First-principles data

TcCrLiO4 (space group Imm2, no. 44) by DFT (r2SCAN) => net magnetic moment μ 0.00 μB per atom
NbRuK2O6 (space group Imma, no. 74) by DFT (r2SCAN) => net magnetic moment μ 0.00 μB per atom
SnBaAg2Se4 (space group I222, no. 23) by DFT (r2SCAN) => net magnetic moment μ 0.00 μB per atom
Co9P (space group C2/m, no. 12) by DFT (r2SCAN) => net magnetic moment μ 1.54 μB per atom
rubidium hexafluoridobromate(V) (space group Fm-3m, no. 225) by PBE0 => net magnetic moment μ 0.00 μB per atom
Mn5GeTe3 (space group P4/nmm) by r²SCAN+rVV10 => net magnetic moment μ 0.00 μB per atom
LiVF3 (space group Pnc2) by r²SCAN+rVV10 => net magnetic moment μ 0.00 μB per atom
WIBr2 (space group Cmcm, no. 63) by r²SCAN+U => net magnetic moment μ 0.00 μB per atom
Eu2CuZnSn2 (space group P3m1) by DFT (r2SCAN) => net magnetic moment μ 0.00 μB per atom
CrNiO3 (space group P-1, no. 2) by r²SCAN+U => net magnetic moment μ 0.00 μB per atom
MnClF (space group Pmmn) by r²SCAN+rVV10 => net magnetic moment μ 0.00 μB per atom
PdScAs (space group P-62m, no. 189) by DFT (r2SCAN) => net magnetic moment μ 0.00 μB per atom
Cu2Ce2LiSi3 (space group Cmcm, no. 63) by DFT (r2SCAN) => net magnetic moment μ 0.00 μB per atom
AgNa2PO4 (space group I-42m, no. 121) by DFT (r2SCAN) => net magnetic moment μ 0.00 μB per atom
Hf2ICl5 (space group Amm2, no. 38) by r²SCAN+rVV10 => net magnetic moment μ 0.00 μB per atom
LaI (space group P63/mmc) by r²SCAN+rVV10 => net magnetic moment μ 0.00 μB per atom
Fe2Co2Li3O8 (space group C2/m, no. 12) by r²SCAN+U => net magnetic moment μ 0.60 μB per atom
MnCo4P (space group R3m) by DFT (r2SCAN) => net magnetic moment μ 1.68 μB per atom
NiCo7 (space group P-3m1, no. 164) by DFT (r2SCAN) => net magnetic moment μ 1.65 μB per atom
perovskite calcium hafnium oxide by DFT (PBE) => net magnetic moment μ 0.00 μB per atom
CrBiTeO6 (space group P312, no. 149) by DFT (r2SCAN) => net magnetic moment μ 0.00 μB per atom
VNbP (space group Pnma, no. 62) by DFT (r2SCAN) => net magnetic moment μ 0.00 μB per atom
Rh3RuMn2Ge2 (space group P4/nmm, no. 129) by DFT (r2SCAN) => net magnetic moment μ 1.14 μB per atom
Ca3BN3 (space group P4/mmm) by r²SCAN+rVV10 => net magnetic moment μ 0.00 μB per atom